Task: estimate the r2SCAN+rVV10 result for P42/nmc HfO2 containing 12.5 cation% Gd, 6.25 cation% Ge and compensating vacancies on 3.12% of O sites (stress-free, one quasi-random Hf26Gd4Ge2O62 cell) (remark: the tetragonal cell is distorted, and is tetragonal only on average).
Answer: volume per cation 33.44 Å³

Task: estimate the r2SCAN+rVV10 result for wurtzite Al0.75Sc0.25N with La on 16.7% of the cation sites ((0001) film at 0% biaxial strain, one quasi-random Al28Sc12La8N48 cell, uniform polarization reversal through the layered hexagonal structure).
Answer: cell volume per cation at the saddle point 24.30 Å³, transition-state c/a ratio 1.475 and computed band-gap energy (at the transition state) 1.88 eV